| crystal | space group | case | theory | remark | substitution energy [eV] |
|---|---|---|---|---|---|
| BiBr | P-1 | germanium-for-bismuth substitution (GeBi) (site 3 of 4), on 1 of 16 sublattice sites | r2SCAN+D3(BJ) | - | 1.17 |
| MgCu2GeTe4 | I-42m | cadmium-for-copper substitution (CdCu), on 1 of 8 sublattice sites | vdW-DF2 | - | -0.33 |
| TiSnTaSe6 | P3m1 | Al substituting for Sn, 1 in 4 | HSE06+D3(BJ) | - | -1.19 |
| CoNi2InSb | P-6m2 | mercury-for-indium substitution (HgIn), on 1 of 6 sublattice sites | MS-PBEl | doubtful: it includes the strain energy of another functional's geometry | 0.86 |